Computed values

According to WC, Cu substituting for Au in Mg5Au in R32 (1 in 4) (remark: doubtful) has an average DOS within approximately ±0.4 eV of the Fermi level of 0.346 states/eV per atom.

According to WC, a 2D sheet of TiWSe4 has a calculated VBM–CBM gap of 0.00 eV.

At the optB88-vdW level, TiHfSSe3 in P3m1 shows an average DOS within approximately ±0.4 eV of the Fermi level of 0.190 states/eV per atom.

According to DFT (PBEsol), the (001) surface of MnP-type PdGe in Pnma (12.4 Å film) has an average nearest-neighbor distance of 2.485 angstrom, a slab thickness between the outermost nuclei of 11.27 angstrom and a minimum atomic pair distance r_min of 2.470 angstrom.